Calculations on La on Zr's site next to interstitial H in HfZrO4 (space group Pc) (polar orthorhombic phase, Hf and Zr in alternate (001) planes, charge -2, atom: Zr with 7 O at 2.10 to 2.34 Å and 1 H at 2.12 Å, 2.1 Å from the defect) with r2SCAN meta-GGA yield a net Bader charge on Zr in the ground state of 2.61 e and a shift in the QTAIM atomic charge of Zr from its value in the defect-free crystal of -0.06 e. With r2SCAN meta-GGA, we obtain for the Ge-Zr pair (Ge_{Al}–Zr_{Al}) in alpha-Al2O3 (charge -2, atom: Zr with 6 O at 2.00 to 2.24 Å, part of the defect) a net Bader charge on Zr in the ground state of 2.42 e. With r2SCAN meta-GGA, we obtain for an Zr atom occupying an Ni site in amorphous Ni55W45 (average over sites) (remark: a learned potential made the glass) a net atomic charge of Zr from Bader analysis of 1.41 e, a V_Bader(Zr) of 12.2 Å³, a magnetic moment of Zr of 0 μ_B and a shortest Zr–X distance (X = any atom) of 2.43 angstrom. With r2SCAN on r2SCAN+rVV10 geometries, we obtain for a surface Zr atom (bonded to 6 O and H; 1.1 Å below the adsorbate-free surface's top heavy atom) beside intact adsorbed SiH3(NiPr2) on bare monoclinic-phase ZrO2 (-111) substrate (adsorbed at an areal density of 0.75/nm²) a Zr Bader charge (ground state) of 2.62 e and a Bader atomic charge q(Zr) in the core-hole final state, hole charge counted of 2.64 e.